Computed values

Within rVV10, AsCl2Br (space group P1) (at 2 GPa) (remark: without LO-TO splitting) is found to have an ω_max(Γ) of 315 1/cm.
Within DFT (r2SCAN), TaNi2Si2 (space group I4/mmm) is found to have a lattice parameter along the a axis of 3.574 Å, a length of lattice vector c of 9.905 Å, a crystal density of 9.308 g/cm³ and a mean nearest-neighbour distance of 2.338 Å.
orthorhombic ordered Ga0.25In0.75As (space group Pmn21, #31) was studied in DFT (r2SCAN), where its lowest zone-center optical phonon frequency (negative if imaginary) equals 43.44 1/cm.
Au4Si (space group I-42m) was studied in hybrid DFT (HSE06), where its lowest zone-center optical phonon frequency (negative if imaginary) equals 30.10 1/cm.
Within OFR2, hcp Ba (started as hcp) (remark: doubtful) is found to have an average band velocity magnitude at E_F of 2.323 10⁵ m/s.
trigonal AlGa4InN6 (space group P3m1, #156) was studied in DFT (PBEsol), where its incompressibility equals 178 GPa.
cubic In6Cd4O12Te (space group I-43m, #217) was studied in DFT (r2SCAN), where its highest Γ-point phonon frequency of the simulation cell equals 642.0 1/cm.
Within hybrid DFT (HSE06), monoclinic ordered Hf1.25Zr0.75S (space group Cm, #8) is found to have a mean density of states in a window of roughly ±0.4 eV centred on E_F of 0.251 states/eV per atom and an enthalpy of mixing ΔH_mix from the P-3m1 end members Zr2S and Hf2S of 0.541 meV per atom.
Ga5P4As (space group R3m) was studied in DFT (PBEsol), where its calculated E_g^dir equals 1.279 eV. In experiments on GaP0.8As0.2 (alloy, F-43m), the smallest direct gap is 2.44 eV (polycrystal, 1e+17 carriers per cm³, 300 K, electroreflectance).
Within DFT (r2SCAN), tetragonal Co2ZrCa (space group P4/mmm, #123) (remark: doubtful) is found to have a mean density of states in a window of roughly ±0.2 eV centred on E_F of 0.619 states/eV per atom and an average band velocity magnitude at E_F of 3.931 10⁵ m/s.
tetragonal GaZn2LiS4 (space group I-42m, #121) was studied in DFT (LDA), where its average electron effective mass equals 0.22 m₀.
Within DFT (r2SCAN), rhombohedral Al3B2P3As2 (space group R3m, #160) (remark: without LO-TO splitting) is found to have an ω_max(Γ) of 743 1/cm.
trigonal RhLiNa2H6 (space group P-3m1, #164) (-1.6% biaxial strain in the (0001) plane) was studied in AM05 (remark: without LO-TO splitting), where its ω_max(Γ) equals 1902 1/cm.
cubic Pd2HfMg (space group Fm-3m, #225) was studied in SOGGA, where its formation energy from the elements equals -0.69 eV atom⁻¹.
hexagonal GaPtZr (space group P63/mmc, #194) was studied in DFT (r2SCAN), where its crystal density equals 11.52 g/cm³, its mean nearest-neighbour distance equals 2.709 Å, its lattice parameter along the a axis equals 4.468 Å, its length of lattice vector c equals 5.938 Å and its ⟨d⟩ from the Zr site to its 14 NNs equals 2.975 Å.
Within optPBE-vdW, tetragonal SnSc2O2 (space group I4/mmm, #139) is found to have a mean density of states in a window of roughly ±0.4 eV centred on E_F of 0.182 states/eV per atom.